Task: estimate the transition-state theory on rev-vdW-DF2//r2SCAN+rVV10 result for the reaction Ru(tmm)(CO)3 → RuC7H6O3* (in which the surface's O-H bond parts; Ru(tmm)(CO)3 = tricarbonyl(trimethylenemethane)ruthenium) on OH-covered m-HfO2(-111) (terminal hydroxyls: 2.3 nm⁻², bridging hydroxyls: 2.3 nm⁻²) (10 Pa gas pressure, 1.31 nm² cell) (remark: this method missed its lab check on sticking probabilities).
Answer: Arrhenius activation energy at 250 °C, relative to the adsorbed state 0.63 eV, log10(k/s⁻¹) from the adsorbed state at 250 °C 5.6, common logarithm of the rate coefficient for the reverse process (per second) at 250 °C 7.5 and log10 of the forward rate per site in s⁻¹ at 250 °C, ignoring the reverse reaction -2.7

Task: estimate the transition-state theory on rev-vdW-DF2//r2SCAN+rVV10 result for the reaction Ru(tmm)(CO)3 → Ru(tmm)(CO)2* + CO (Ru(tmm)(CO)3 = tricarbonyl(trimethylenemethane)ruthenium) at a full inhibitor layer of (tert-butyl)(dimethylamino)dimethylsilane (bound by SiMe2(tBu)(NMe2) + H* → SiC6H15* + C2H7N; 0.7 per nm²) on model SiOCH: methylated a-SiO2, 2.8 Si-CH3 nm⁻², 1.4 OH nm⁻² (10 Pa gas pressure, 1.45 nm² cell) (remark: not checked against measurements; a spectator ligand has slipped on or left its metal; from a constrained structure, not a true saddle; one patch of a glass that a learned potential made; the constraint may raise the top; the slab may have a lower form; the true top may be higher; with estimated vibrations).
Answer: Arrhenius activation energy at 250 °C, relative to the adsorbed state 2.47 eV, log10(k/s⁻¹) from the adsorbed state at 250 °C -10.7 and log10 of the reactive sticking probability at 250 °C -24.4

Task: estimate the transition-state theory on rev-vdW-DF2//r2SCAN+rVV10 result for the reaction [C3H4F3S]* + MoCl5 → Cl* + [C3H4F3S]MoCl4 at a full inhibitor layer of CF3C2H4SH (bound by CF3C2H4SH → C3H4SF3* + ½ H2; 5.9 per nm²) on clean Mo(110) (10 Pa gas pressure, 1.54 nm² cell) (remark: not checked against measurements; a structure isn't fully relaxed; from a constrained structure, not a true saddle; the top may be a constrained point on the way into the layer; with estimated vibrations).
Answer: Arrhenius activation energy at 400 °C, relative to the adsorbed state 5.34 eV, log10(k/s⁻¹) from the adsorbed state at 400 °C -27.6 and log10 of the reactive sticking probability at 400 °C -42.7

Q: What does transition-state theory on rev-vdW-DF2//r2SCAN+rVV10 give for the reaction Ru(chd)(CO)3 → Ru(chd)(CO)2* + CO* (Ru(chd)(CO)3 = tricarbonyl(1,3-cyclohexadiene)ruthenium) at a full inhibitor layer of 3-hexyne (bound by hexyne → C6H9* + ½ H2; 2.8 per nm²), less one molecule per cell, on clean TiN (100) facet (10 Pa gas pressure, 1.78 nm² cell) (remark: not checked against measurements; from a constrained structure, not a true saddle; with estimated vibrations)?
A: The Arrhenius activation energy at 250 °C, relative to the adsorbed state is 1.06 eV, the log10(k/s⁻¹) from the adsorbed state at 250 °C is 2.9, the common logarithm of the rate coefficient for the reverse process (per second) at 250 °C is 11.2 and the log10 of the forward rate per site in s⁻¹ at 250 °C, ignoring the reverse reaction is -5.7.

Task: estimate the transition-state theory on rev-vdW-DF2//r2SCAN+rVV10 result for the reaction RuO4 → RuO3* + O* at a full inhibitor layer of butylphosphonic acid (bound by BuPO3H2 → PC4H10O3* + ½ H2; 5.7 per nm²), less one molecule per cell, on clean Ru(0001) (10 Pa gas pressure, 1.57 nm² cell) (remark: not checked against measurements; from a constrained structure, not a true saddle; other bonds change too; the adsorbed precursor is ionized, so this holds only at about one per cell; the rate leaves out the wait in a deeper state, so may be far too fast; the reference layer relaxed to a lower form; the top is only an upper limit; the top may be a constrained point on the way into the layer; with estimated vibrations).
Answer: Arrhenius activation energy at 250 °C, relative to the adsorbed state 0.15 eV

Q: What does transition-state theory on r2SCAN+rVV10 give for the reaction N-H* + Hf(NMe2)4 → N-Hf(NMe2)3* + HNMe2 (Hf(NMe2)4 = tetrakis(dimethylamido)hafnium) at a full inhibitor layer of phenol (bound by phenol → C6H5O* + H*; 1.7 per nm²), less one molecule per cell, on a-Si3N4 with an areal density of 4.3 per nm² for NH2 and 4.3 per nm² for NH (10 Pa gas pressure, 1.16 nm² cell) (remark: not checked against measurements; its edge-sharing tetrahedra may be unusually reactive; one patch of a glass that a learned potential made; the slab has a lower form; with estimated vibrations)?
A: The Arrhenius activation energy at 250 °C, relative to the adsorbed state is 0.36 eV, the lg(A/s⁻¹) for the forward reaction of the adsorbed reactant, T = 250 °C is 13.1, the log10(k/s⁻¹) from the adsorbed state at 250 °C is 9.7, the common logarithm of the rate coefficient for the reverse process (per second) at 250 °C is 9.2 and the log10 of the reactive sticking probability at 250 °C is -2.5.

Q: What does transition-state theory on optB88-vdW//r2SCAN+rVV10 give for the reaction [C2H3O2]* + CoCp(CO)2 → [C2H3O2]Co(C5H5)(CO)* + CO (CoCp(CO)2 = dicarbonyl(cyclopentadienyl)cobalt) at a full inhibitor layer of acetic acid (bound by AcOH → C2H3O2* + ½ H2; 6.7 per nm²), less one molecule per cell, on clean Cu(111) (10 Pa gas pressure, 1.48 nm² cell) (remark: not checked against measurements; its electronic state is in doubt; with estimated vibrations)?
A: The Arrhenius activation energy at 250 °C, relative to the adsorbed state is 1.75 eV, the log10(k/s⁻¹) from the adsorbed state at 250 °C is -4.3, the common logarithm of the rate coefficient for the reverse process (per second) at 250 °C is 11.3 and the log10 of the reactive sticking probability at 250 °C is -15.0.

Q: What does transition-state theory on r2SCAN+rVV10 give for the reaction [C3H4F3S]* + HfCl4 → Cl* + [C3H4F3S]HfCl3 at a full inhibitor layer of CF3C2H4SH (bound by CF3C2H4SH → C3H4SF3* + ½ H2; 6.1 per nm²), less one molecule per cell, on bare W(110) (1.48 nm² cell, gas at 10 Pa) (remark: not checked against measurements; from a constrained structure, not a true saddle; the reference layer relaxed to a lower form; the top may be a constrained point on the way into the layer; with estimated vibrations)?
A: The Arrhenius activation energy at 250 °C, relative to the adsorbed state is 1.67 eV, the lg(A/s⁻¹) for the forward reaction of the adsorbed reactant, T = 250 °C is 11.6, the log10(k/s⁻¹) from the adsorbed state at 250 °C is -4.4, the common logarithm of the rate coefficient for the reverse process (per second) at 250 °C is 0.8 and the log10 of the reactive sticking probability at 250 °C is -18.3.

Task: estimate the transition-state theory on optB88-vdW//r2SCAN+rVV10 result for the reaction Si-H* + MoCl5 → Si-Cl* + MoHCl4 at a full inhibitor layer of (dimethylamino)trimethylsilane (bound by SiMe3(NMe2) + H* → SiC3H9* + C2H7N; 3.4 per nm²) on Si(100)-(2×1), with one OH and one H on each dimer, and every OH on the same side of the row (1.18 nm² cell, gas at 10 Pa) (remark: not checked against measurements; from a constrained structure, not a true saddle; with estimated vibrations).
Answer: Arrhenius activation energy at 400 °C, relative to the adsorbed state 3.95 eV, log10(k/s⁻¹) from the adsorbed state at 400 °C -17.1 and log10 of the reactive sticking probability at 400 °C -28.7

Task: estimate the transition-state theory on rev-vdW-DF2//r2SCAN+rVV10 result for the reaction Mo(cht)(CO)3 → Mo(cht)(CO)2* + CO (Mo(cht)(CO)3 = tricarbonyl(cycloheptatriene)molybdenum) on hydroxylated m-ZrO2(-111) with 4.5 bridging OH/nm² (10 Pa gas pressure, 1.33 nm² cell) (remark: this method missed its lab check on sticking probabilities; a lower, reacted state exists; includes a rearrangement of the surface; the saddle may be that of another motion; with estimated vibrations).
Answer: Arrhenius activation energy at 250 °C, relative to the adsorbed state 1.92 eV and log10(k/s⁻¹) from the adsorbed state at 250 °C -5.8

Q: What does transition-state theory on rev-vdW-DF2//r2SCAN+rVV10 give for the reaction O-H* + Mo(NtBu)2(NMe2)2 → O-Mo(NtBu)2(NMe2)* + HNMe2 (Mo(NtBu)2(NMe2)2 = bis(tert-butylimido)bis(dimethylamido)molybdenum) on native cobalt oxide, modelled as wurtzite CoO(0001) with 5.7 bridging OH/nm² (10 Pa gas pressure, 1.40 nm² cell) (remark: this method missed its lab check on sticking probabilities; this method nearly closes the oxide's gap)?
A: The Arrhenius activation energy at 250 °C, relative to the adsorbed state is 0.14 eV, the log10(k/s⁻¹) from the adsorbed state at 250 °C is 11.6, the common logarithm of the rate coefficient for the reverse process (per second) at 250 °C is 5.3 and the log10 of the reactive sticking probability at 250 °C is 0.0.

Task: estimate the transition-state theory on r2SCAN+rVV10 result for the reaction O-H* + Ru(tmm)(CO)3 → O-Ru(CO)3(tmm·H)* (Ru(tmm)(CO)3 = tricarbonyl(trimethylenemethane)ruthenium) at a full inhibitor layer of pyridine (bound by pyridine → C5H4N* + H*; 2.0 per nm²), less one molecule per cell, on OH-terminated a-MoO3 (4.1 OH/nm²) as a model for molybdenum native oxide (10 Pa gas pressure, 1.46 nm² cell) (remark: not checked against measurements; a structure isn't fully relaxed; from a constrained structure, not a true saddle; one patch of a glass that a learned potential made; with estimated vibrations).
Answer: Arrhenius activation energy at 250 °C, relative to the adsorbed state 0.66 eV, lg(A/s⁻¹) for the forward reaction of the adsorbed reactant, T = 250 °C 13.2, log10(k/s⁻¹) from the adsorbed state at 250 °C 6.8, common logarithm of the rate coefficient for the reverse process (per second) at 250 °C 4.9 and log10 of the forward rate per site in s⁻¹ at 250 °C, ignoring the reverse reaction 0.0

Q: What does transition-state theory on rev-vdW-DF2//r2SCAN+rVV10 give for the reaction C4H9S* + H2O → BuSH + OH* at a full inhibitor layer of butanethiol (bound by BuSH → C4H9S* + H*; 5.1 per nm²) on bare C54-TiSi2(001) (1.57 nm² cell, gas at 10 Pa) (remark: r2SCAN+rVV10 missed its lab check on layers' densities and losses; a higher saddle may lie on the way; the slab has a lower form)?
A: The Arrhenius activation energy at 250 °C, relative to the adsorbed state is 0.26 eV, the log10(k/s⁻¹) from the adsorbed state at 250 °C is 8.7, the common logarithm of the rate coefficient for the reverse process (per second) at 250 °C is 10.5 and the log10 of the reactive sticking probability at 250 °C is -5.8.

Q: What does transition-state theory on r2SCAN+rVV10 give for the reaction Hf(NMe2)4 → C8H23HfN4* + H* (by C-H scission; Hf(NMe2)4 = tetrakis(dimethylamido)hafnium) at a full inhibitor layer of butanethiol (bound by BuSH → C4H9S* + H*; 3.6 per nm²), less one molecule per cell, on bare CoSi2(111), ending in a Si-Co-Si trilayer (1.10 nm² cell, gas at 10 Pa) (remark: not checked against measurements; with estimated vibrations)?
A: The Arrhenius activation energy at 250 °C, relative to the adsorbed state is 1.10 eV, the lg(A/s⁻¹) for the forward reaction of the adsorbed reactant, T = 250 °C is 6.5, the log10(k/s⁻¹) from the adsorbed state at 250 °C is -4.1 and the log10 of the reactive sticking probability at 250 °C is -14.0.

Task: estimate the transition-state theory on r2SCAN+rVV10 result for the reaction MoH2(C5H5)* + H2 → MoH3(C5H5)* + H* (with that H on an atom that held the fragment) on amorphous Al2O3 with 7.2 OH per nm², carrying the product of O-H* + MoCp2H2 → O-MoH2(C5H5)* + CpH (10 Pa gas pressure, 1.11 nm² cell) (remark: not checked against measurements; one patch of a glass that a learned potential made; the slab has a lower form).
Answer: Arrhenius activation energy at 250 °C, relative to the adsorbed state 1.05 eV, lg(A/s⁻¹) for the forward reaction of the adsorbed reactant, T = 250 °C 10.3, log10(k/s⁻¹) from the adsorbed state at 250 °C 0.2, common logarithm of the rate coefficient for the reverse process (per second) at 250 °C 9.0 and log10 of the forward rate per site in s⁻¹ at 250 °C, ignoring the reverse reaction -7.2

Task: estimate the transition-state theory on optB88-vdW//r2SCAN+rVV10 result for the reaction O-H* + HfCl4 → O-HfCl3* + HCl at a full inhibitor layer of 3-hexyne (bound by hexyne + H* → C6H11*; 2.7 per nm²), less one molecule per cell, on amorphous WO3 with 4.1 × 10¹⁴ OH/cm² (model of W native oxide) (10 Pa gas pressure, 1.46 nm² cell) (remark: not checked against measurements; one patch of a glass that a learned potential made; with estimated vibrations).
Answer: Arrhenius activation energy at 250 °C, relative to the adsorbed state 0.61 eV, log10(k/s⁻¹) from the adsorbed state at 250 °C 7.3 and log10 of the reactive sticking probability at 250 °C -0.2

Q: What does transition-state theory on r2SCAN+rVV10 give for the reaction [C4H9S]* + CoCp2 → C5H5* + [C4H9S]Co(C5H5) (CoCp2 = bis(cyclopentadienyl)cobalt) at a full inhibitor layer of butanethiol (bound by BuSH → C4H9S* + ½ H2; 6.1 per nm²) on clean Co(0001) (10 Pa gas pressure, 1.47 nm² cell) (remark: not checked against measurements; a structure isn't fully relaxed; an inhibitor lifts off the surface, over an unknown barrier; from a constrained structure, not a true saddle; with estimated vibrations)?
A: The Arrhenius activation energy at 250 °C, relative to the adsorbed state is 4.10 eV, the lg(A/s⁻¹) for the forward reaction of the adsorbed reactant, T = 250 °C is 11.2, the log10(k/s⁻¹) from the adsorbed state at 250 °C is -28.3 and the log10 of the reactive sticking probability at 250 °C is -42.5.

Task: estimate the transition-state theory on rev-vdW-DF2//r2SCAN+rVV10 result for the reaction HfCp(NMe2)3 → C11H22HfN3* + H* (by C-H scission; HfCp(NMe2)3 = (cyclopentadienyl)tris(dimethylamido)hafnium) on clean Pt(111) (10 Pa gas pressure, 1.07 nm² cell) (remark: this method missed its lab check on sticking probabilities; its electronic state is in doubt; with estimated vibrations).
Answer: Arrhenius activation energy at 250 °C, relative to the adsorbed state 0.77 eV, log10(k/s⁻¹) from the adsorbed state at 250 °C 6.7, common logarithm of the rate coefficient for the reverse process (per second) at 250 °C 2.8 and log10 of the reactive sticking probability at 250 °C 0.0

Q: What does transition-state theory on optB88-vdW//r2SCAN+rVV10 give for the reaction MoCl5 → MoCl4* + Cl* at a full inhibitor layer of (dimethylamino)trimethylsilane (bound by SiMe3(NMe2) → SiC5H14N* + ½ H2; 1.9 per nm²), less one molecule per cell, on clean Ir(111) (10 Pa gas pressure, 1.59 nm² cell) (remark: not checked against measurements; with estimated vibrations)?
A: The Arrhenius activation energy at 400 °C, relative to the adsorbed state is 0.32 eV, the log10(k/s⁻¹) from the adsorbed state at 400 °C is 10.8, the common logarithm of the rate coefficient for the reverse process (per second) at 400 °C is 10.0 and the log10 of the forward rate per site in s⁻¹ at 400 °C, ignoring the reverse reaction is 4.1.

Task: estimate the transition-state theory on rev-vdW-DF2//r2SCAN+rVV10 result for the reaction Mo(CO)6 → Mo(CO)5* + CO on Si0.5Ge0.5(100) whose mixed Si-Ge dimers bear OH on Si and H on Ge, on alternating sides of the row (10 Pa gas pressure, 1.22 nm² cell) (remark: this method missed its lab check on sticking probabilities; one random arrangement of the alloy).
Answer: Arrhenius activation energy at 250 °C, relative to the adsorbed state 1.23 eV, log10(k/s⁻¹) from the adsorbed state at 250 °C 0.9, common logarithm of the rate coefficient for the reverse process (per second) at 250 °C 8.5 and log10 of the reactive sticking probability at 250 °C -12.4